Simulation summary

| compound | symmetry | method | result |
|---|---|---|---|
| orthorhombic Sc2Pt4InGe | Amm2 | DFT-r2SCAN | average Bader volume per Sc atom 10.2 Å3; average Bader volume per Pt atom 22.2 Å3; average Bader volume per In atom 16.5 Å3; average Bader volume per Ge atom 14.6 Å3 |
| triclinic Co2MnPaO6 | P1 | DFT-HSE06 | size of the largest magnetic moment inside any manganese atomic sphere 3.36 μ_B; size of the largest magnetic moment inside any cobalt atomic sphere 2.57 μ_B |
| orthorhombic V2Rh3Ir3 | Pmmm | DFT-r2SCAN | formation energy per atom -0.48 eV/atom |
| monoclinic Sr2AgBi2 | C2/m | r2SCAN+rVV10 | electric field gradient (EFG) V_zz at silver nuclei 6.60 ×10²¹ V/m²; η of the EFG at Ag 0.91 |